Computed values

Crystal; Space group; Case; Functional; Remark; Result; measured
V6RhGa; Pm-3; -; HSE; -; density of states within about 0.4 eV of the Fermi level 0.691 states/eV per atom; -
LaCuZnGa2; I-4m2; Co substituting for Cu, 1 in 5; HSE; -; "density of states within about 0.4 eV of the Fermi level 0.339 states/eV per atom; spin polarisation near the Fermi level -0.91 %; net spin moment of the cell 1.827 μB; largest spin moment on one atom 2.006 μB"; -
Fe13Ge3; Pm-3m; -; LDA; -; "density of states within about 0.4 eV of the Fermi level 1.015 states/eV per atom; spin polarisation near the Fermi level -11.77 %; largest spin moment on one atom 2.412 μB"; -
W7Mo; R-3m; neutral Mo vacancy, 32-atom cell; N12; doubtful; density of states within about 0.4 eV of the Fermi level 0.478 states/eV per atom; -
L12 TiPt3; -; Cr_Ti, 1/8 substitution; r²SCAN; doubtful; density of states within about 0.4 eV of the Fermi level 0.502 states/eV per atom; -
La2Pt3AgSi4; P-4m2; Ge substituting for Si (site 1 of 3), 25% Ge; vdW-DF3-opt2; -; density of states within about 0.4 eV of the Fermi level 0.456 states/eV per atom; -
Mg4LaGa3; P4/mmm; neutral V_Ga (9-fold site), supercell of 32 atoms; OFR2; -; density of states within about 0.4 eV of the Fermi level 0.400 states/eV per atom; -
Y2Pt4Ge3Si; P-4m2; -; HSEsol; -; density of states within about 0.4 eV of the Fermi level 0.385 states/eV per atom; -
Mn3GeC; Pm-3m; Zn_Ge, 1/7 substitution; GGA-PBEsol; -; "density of states within about 0.4 eV of the Fermi level 0.772 states/eV per atom; spin polarisation near the Fermi level -27.32 %; net spin moment of the cell 21.83 μB; largest spin moment on one atom 1.028 μB"; -
Ni12AlSi3; P4/mmm; Pt_Ni (site 3 of 5), 8.33% Pt-doped; LDA; -; density of states within about 0.4 eV of the Fermi level 0.774 states/eV per atom; -
MgGa2; I4/mmm; -; HSE12; -; density of states within about 0.4 eV of the Fermi level 0.335 states/eV per atom; -
AgZn4; C2/m; neutral Zn-on-Ag antisite, 30-atom cell; r²SCAN; -; density of states within about 0.4 eV of the Fermi level 0.287 states/eV per atom; -
MgY2Rh; P4/mmm; Ca_Mg, 1/8 substitution; GGA-PBEsol; -; density of states within about 0.4 eV of the Fermi level 0.818 states/eV per atom; -
Fe3Al; Fm-3m; -; TM; -; "density of states within about 0.4 eV of the Fermi level 0.938 states/eV per atom; spin polarisation near the Fermi level -45.16 %; largest spin moment on one atom 2.381 μB"; ordered moment = 2.14 μB (D03, for Fe, the other Fe site, not Fe1)
La2Pd2Si3Ge; Amm2; -; r²SCAN+SOC; -; density of states within about 0.4 eV of the Fermi level 0.365 states/eV per atom; -
SnGe3; R-3m; -; r²SCAN; -; density of states within about 0.4 eV of the Fermi level 0.050 states/eV per atom; -